Computed values

Mo2Al3 in No. 139 was studied in DFT (PBEsol), where its calculated bandgap equals 0.0 eV.

Within rVV10, C3H7NO2Te in P212121 is found to have a calculated bandgap of 3.2 eV.

Within vdW-DF, LaSb in No. 194 is found to have a calculated bandgap of 0.0 eV. When LaSb (NaCl type, Fm-3m) is measured, the band gap is 0 eV (a metal, no gap).

Within r2SCAN meta-GGA, Ti3NbCoAl5 in No. 99 (-3% uniaxial deformation along [001], cell otherwise fixed) is found to have a calculated bandgap of 0.0 eV.